ordered Ge0.25Si0.75O2 in No. 65, Ga dopant on a Si site (site 2 of 2), 1 out of 6
functional: DFT (LDA)
remark: doubtful: it includes the strain energy of another functional's geometry
ΔE_sub: 4.7 eV

AlSb in No. 216, Sn dopant on a Sb site, 1 out of 16
functional: PET-OMAD-S (machine-learned potential)
ΔE_sub: 1.0 eV

NiAs-type PtSn in P63/mmc, Ni substituting for Pt, 1 in 16
functional: DFT-PBE
ΔE_sub: 0.7 eV

Ti2HfCN2 in No. 164, Bi dopant on a Ti site, 1 out of 8
functional: MACE-MPA-0 (machine-learned potential)
ΔE_sub: 7.9 eV